1. RbZnP (P-6m2): SCAN computed band gap Eg 1.03 eV
2. ZrCuPdAu (Pmmm): r2SCAN E_form -0.28 eV atom⁻¹